1. YCuS2 [P3m1], (11-20) surface, 3.9 Å film: GW (G0W0 from PBE) theoretical direct gap E_g,dir 3.652 eV
2. ordered In0.375Al0.625N [Cm], substitutional Pb on the Al site (site 4 of 5), substitution level 1/10: r2SCAN meta-GGA unit-cell edge length a 12.13 angstrom, length of lattice vector b 3.285 angstrom, unit cell dimension c 11.51 angstrom, average bond length at the dopant site (4 nearest neighbors) 2.285 angstrom, relative change in volume per atom 3.871 %
3. InAu7Ge2 [I4/mmm], (100) surface, thickness t = 8.7 Å: HSE06 hybrid DFT (remark: doubtful: the cells may differ in a second way, such as a distortion that only some of them made, so their differences needn't come from the stated change) work function 4.51 eV
4. W2Al5 [P4/mbm], (100) surface, 13.7 Å film: HSE06 hybrid DFT theoretical energy gap 0.00 eV
5. ordered Ta1.5Nb0.5IrAl3 [P3m1]: PET-OMat-S (machine-learned potential) volume 15.6 Å³/atom
6. ZrTi3Ni4In2Sb2 [C2]: r2SCAN meta-GGA volume 17.6 Å³/atom
7. InRhO3 perovskite, (100) surface, thickness t = 8.1 Å: HISS (remark: doubtful: it includes the strain energy of another functional's geometry) surface energy σ 1.86 J/m²
8. Sc7Co2Se2 [Imm2], V substituting for Sc (next to 3 Se), 1 in 21: N12 electronic DOS in a window of about ±0.4 eV centered on the Fermi energy 0.889 states/eV per atom, spin polarization around the Fermi energy -2.71 %, net spin magnetization integrated over the cell 0.749 Bohr magnetons, maximum site-projected spin moment 1.493 Bohr magnetons
9. La2Au3Ag [Fmmm], substitutional Cd on the Au site (site 1 of 2), substitution level 1/18: HSE06 hybrid DFT (remark: doubtful) substitution energy E_sub 0.40 eV
10. infinite-layer CaCuO2: PBEsol+DMFT maximum long-time d-shell magnetic moment in the paramagnetic phase 0.221 Bohr magnetons, largest instantaneous d-shell moment m_inst 0.789 Bohr magnetons
11. MnPt7 [I4/mmm], neutral Pt vacancy (site 1 of 3), 32-site supercell: HSE03 electronic DOS in a window of about ±0.4 eV centered on the Fermi energy 0.798 states/eV per atom, spin polarization around the Fermi energy -3.73 %, maximum site-projected spin moment 4.456 Bohr magnetons
12. CrAl [Pnma]: DFT (PBEsol) unit-cell edge length a 8.476 angstrom, length of lattice vector b 4.103 angstrom, unit cell dimension c 5.802 angstrom